Q: What does B2GP-PLYP-D3(BJ)//ωB97X-D3(BJ) give for gaseous MnCp(CO)(CNMe) (name: carbonyl(cyclopentadienyl)(methyl isocyanide)manganese) (remark: the singlet is spin-contaminated, so the true gap may differ much; a ground state's spin is unsure; spin-contaminated)?
A: The S–T gap E_singlet − E_triplet (without ZPVE) is -0.10 eV.

Task: estimate the ωB97M-V//ωB97X-D3(BJ) result for gaseous V(vinyl)4⁻ (triplet, anion of: tetravinylvanadium) (remark: the singlet is spin-contaminated, so the true gap is probably about twice this).
Answer: S–T gap E_singlet − E_triplet (without ZPVE) 0.52 eV

Q: What does r2SCAN-D4//ωB97X-D3(BJ) give for gaseous MnCp(CO)(NCMe) (name: (acetonitrile)(carbonyl)(cyclopentadienyl)manganese) (remark: the singlet is spin-contaminated, so the true gap is probably about twice this; a ground state's spin is unsure)?
A: The S–T gap E_singlet − E_triplet (without ZPVE) is 0.22 eV.